[LDA] Ga₅AlP₃As₃ in P3m1, substitutional Sn impurity at the Ga site (SnGa) (site 1 of 5), site fraction 1/15: calculated widest gap near the Fermi level = 0.716 eV, calculated gap between filled and empty levels = 0.000 eV
[PBEsol] La3BiO6 in R-3, S substituting for O (site 2 of 2), 1 in 24 (remark: doubtful: two programs disagree under PBEsol): substitution energy = 2.0 eV
[PBEsol] In₄P₃As in P4̄m2, neutral In vacancy (VIn) (next to 4 P), supercell size: 32 atoms (remark: doubtful): net spin moment of the cell = 0.153 μB, largest spin moment on one atom = 0.011 μB
[LDA] Cu2SiS3 in Cmc21, Ga substituting for Cu, 1 in 12 (remark: doubtful: it includes the strain energy of another functional's geometry): substitution energy = 1.5 eV
[LDA] BaCa4Zn in P4/mmm: calculated band gap = 0.0 eV
[vdW-DF2] In₄Se₃S in P2/m, two-dimensional crystal, 1 ML (remark: doubtful: it includes the strain energy of another functional's geometry): energy of formation = -0.4 eV/atom
[r²SCAN+D3(BJ)-ATM] La₃ScO₆ in Amm2, substitutional N impurity at the O site (NO) (next to 2 Sc), site fraction 1/18: net spin moment of the cell = 1 μB, largest spin moment on one atom = 0.692 μB
[PBEsol] La2YNi in P4mm, (110) surface, 9.8 Å film: calculated band gap = 0.0 eV
[r2SCAN] Ca₃Sn₂PbHg₃O₆Cl₆ in Cm: mean electron mass = 0.83 m_e
[SevenNet-l3i5 (machine-learned potential)] SrRuPb₂O₆ in P2₁/c: lowest optical phonon at the zone centre (negative if imaginary) = 42.36 cm⁻¹
[PBEsol] Zr4AuSnC2 in P-6m2, Pd substituting for Au, 1 in 4: density of states within about 0.4 eV of the Fermi level = 0.513 states/eV per atom
[LDA] U₃Si in I4/mcm, (101)-oriented surface, film 4.8 angstroms in thickness: work function = 3.9 eV
[PBEsol] Sr5S4Se in C2/m: volume = 27 Å³/atom
[PBEsol] HfZr₆N₇ in C2/m, neutral Zr vacancy (VZr) (site 1 of 3), supercell size: 28 atoms: density of states within about 0.4 eV of the Fermi level = 0.282 states/eV per atom
[HSE06] Ti₃SiO₈ in P3m1: energy of formation = -3.1 eV/atom
[PBEsol] WZnAl₂ in I4̄m2 (remark: without LO-TO splitting): top optical phonon = 361 cm-1
[vdW-DF3-opt1] anhydrite III (CaSO₄) in P6₄22, substitutional Mg impurity at the Ca site (MgCa), site fraction 1/6 (remark: doubtful: it includes the strain energy of another functional's geometry): substitution energy = 2.3 eV
[PBEsol] L12 TiIr₃ in Pm3̄m, substitutional vanadium impurity at the Ir site, site fraction 1/24: substitution energy = 0.5 eV
[r2SCAN] Fe2CoNi4 in I4/mmm, (110) surface, 7.0 Å film: mean distance to the nearest neighbour = 2.420 Å, distance between the film's outermost nuclei = 5.394 Å, shortest distance between two atoms = 2.403 Å
[PBEsol] ZrPS in P4/nmm, (100)-oriented surface, film 3.6 angstroms in thickness: density of states within about 0.2 eV of the Fermi level = 0.998 states/eV per atom
[r²SCAN+SOC] V₁₅Ru in Pm3̄m: density of states within about 0.4 eV of the Fermi level = 1.423 states/eV per atom
[HSE06] In₄PAsSb₂ in P3m1, (112̄0)-oriented surface, film 11.0 angstroms in thickness: calculated band gap = 1.2 eV
[r²SCAN+rVV10] Y₂BiO₂ in I4/mmm, substitutional Cr impurity at the Bi site (CrBi), site fraction 1/5 (remark: doubtful: the average over energy may be far from the value at the Fermi level itself, and can even change the other way): density of states within about 0.4 eV of the Fermi level = 0.103 states/eV per atom, spin polarisation near the Fermi level = 48.51 %
[HISS] Mn2SnS6 in C2/m, sheet, 1 layer: net moment = 0.7 μB/atom